First-principles data

Calculations on Fe2Co2B [Pm, No. 6] with DFT-r2SCAN yield a V/N of 10.0 Å³ per atom. Calculations on Ge2S3F2 [C2221] with r2SCAN+rVV10 yield a V/N of 20.3 Å³ per atom. Calculations on K12Ga5Ge7H41 [Pm, No. 6] with DFT-r2SCAN yield a V/N of 15.9 Å³ per atom. With DFT-r2SCAN, we obtain for CaBe4SiP2 [R-3m, No. 166] a V/N of 14.6 Å³ per atom.